DFT results

* ordered Hf0.5Zr0.5O2 [Pc, #7], lanthanum on the zirconium site complexed with tungsten on the hafnium site, polar orthorhombic phase, Hf and Zr in alternate (001) planes, charge -2, spin 3/2, about C1 symmetry, nucleus: W with 6 O at 2.05 to 2.21 Å, part of the defect and with the most spin: r2SCAN on HSE06 geometries (remark: transition-metal guests' couplings missed their lab check; the orbital term is left out, and may be large; the isotropic part lacks core polarization; in a test radical the isotropic part was over 25% off the all-electron value) axial ¹⁸³W hyperfine coupling b (A∥ = a + 2b) -2.49 MHz